## hexagonal ordered Ba₀.₅Sr₀.₅Mg₆Zn₄ (P-6m2, No. 187)
HSE06 results
remark: doubtful
mean density of states in a window of roughly ±0.4 eV centred on E_F: 0.325 states/eV per atom

## Zr2TaSe6, neutral Zr vacancy in a sheet, 36-atom cell
r2SCAN+SOC results
mean density of states in a window of roughly ±0.4 eV centred on E_F: 0.102 states/eV per atom

## tetragonal BaMg₂Si₂ (I4/mmm, No. 139)
HSE06 results
mean density of states in a window of roughly ±0.4 eV centred on E_F: 0.179 states/eV per atom

## tetragonal ScZrSi (P4/nmm, No. 129), neutral oxygen interstitial, 24-atom host supercell
HSE06 results
mean density of states in a window of roughly ±0.4 eV centred on E_F: 0.463 states/eV per atom

## trigonal InAl₅N₅As (P3m1, No. 156)
HISS results
mean density of states in a window of roughly ±0.4 eV centred on E_F: 0.059 states/eV per atom

## Sr2PdCuAs2 (P-6m2)
v2-sregTM results
remark: doubtful
mean density of states in a window of roughly ±0.4 eV centred on E_F: 0.272 states/eV per atom

## tetragonal Cr₈N (P4₂/mnm, No. 136)
r2SCAN results
mean density of states in a window of roughly ±0.4 eV centred on E_F: 0.876 states/eV per atom

## trigonal TaB₂ (P-3m1, No. 164), lutetium at the tantalum position, substituted fraction x = 1/18
r2SCAN results
mean density of states in a window of roughly ±0.4 eV centred on E_F: 0.294 states/eV per atom

## orthorhombic MoPt₂Si₃ (Pmc2₁, No. 26), iridium at the platinum position (10-fold site), substituted fraction x = 1/8
r2SCAN+SOC results
mean density of states in a window of roughly ±0.4 eV centred on E_F: 0.186 states/eV per atom

## Pt3ZrTeSe7 (P3m1)
r2SCAN+SOC results
mean density of states in a window of roughly ±0.4 eV centred on E_F: 0.228 states/eV per atom

## orthorhombic Hf₃Co₄Si₄ (Immm, No. 71), neutral cobalt antisite on the hafnium site (6-fold site), 33-atom host supercell
OFR2 results
mean density of states in a window of roughly ±0.4 eV centred on E_F: 0.661 states/eV per atom
spin polarisation in the vicinity of the Fermi level: -6.44 %
net spin magnetic moment per cell: 2.736 μB
largest single-site spin moment (m_max): 1.265 μB

## triclinic Ti₆CN₂O₃ (P-1, No. 2), neutral vacant titanium site (next to 1 C, 2 N and 3 O), 36-atom host supercell
PBEsol results
remark: doubtful: it relaxed to a cell whose proportions differ from the given one's by over 8%
mean density of states in a window of roughly ±0.4 eV centred on E_F: 0.383 states/eV per atom

## tetragonal Hf₃Te₂ (I4/mmm, No. 139), sodium at the hafnium position (13-fold site), substituted fraction x = 1/15
HSE06+D3(BJ) results
mean density of states in a window of roughly ±0.4 eV centred on E_F: 0.357 states/eV per atom

## triclinic Sn₅SiGe₆ (P1, No. 1), gallium at the tin position (next to 3 Ge and 1 Sn), substituted fraction x = 1/10
PBEsol results
mean density of states in a window of roughly ±0.4 eV centred on E_F: 0.163 states/eV per atom

## trigonal Ti₆Bi₂N (P-3m1, No. 164)
r2SCAN results
mean density of states in a window of roughly ±0.4 eV centred on E_F: 0.963 states/eV per atom

## BaCa2Mg (C2/m)
PBEsol results
mean density of states in a window of roughly ±0.4 eV centred on E_F: 1.133 states/eV per atom

## Au5In8Sb2 (Cm)
r2SCAN+SOC results
mean density of states in a window of roughly ±0.4 eV centred on E_F: 0.314 states/eV per atom

## tetragonal Pd₅Au₂Al (I4/mmm, No. 139), neutral vacant aluminum site, 32-atom host supercell
r2SCAN results
mean density of states in a window of roughly ±0.4 eV centred on E_F: 0.752 states/eV per atom

## tetragonal ZrIr₂Ni (P4/mmm, No. 123)
optB88-vdW results
mean density of states in a window of roughly ±0.4 eV centred on E_F: 0.797 states/eV per atom

## tetragonal NbMo₄ (I4/m, No. 87), zirconium at the niobium position, substituted fraction x = 1/5
HISS results
mean density of states in a window of roughly ±0.4 eV centred on E_F: 0.406 states/eV per atom

## Ru4Pt3 (I4/mmm), neutral Ru-on-Pt antisite (next to 8 Pt and 4 Ru), 35-atom cell
BEEF-vdW results
mean density of states in a window of roughly ±0.4 eV centred on E_F: 0.971 states/eV per atom

## tetragonal ordered In₀.₅Ga₀.₅Sn (P4/mmm, No. 123), thallium at the indium position, substituted fraction x = 1/8
r2SCAN results
remark: doubtful: the cells may differ in a second way, such as a distortion that only some of them made, so their differences needn't come from the stated change
mean density of states in a window of roughly ±0.4 eV centred on E_F: 0.456 states/eV per atom

## La3Pt4Zn4 (C2/m)
PBEsol results
mean density of states in a window of roughly ±0.4 eV centred on E_F: 0.523 states/eV per atom

## orthorhombic HfTa₂C₂ (Immm, No. 71)
r2SCAN results
mean density of states in a window of roughly ±0.4 eV centred on E_F: 0.296 states/eV per atom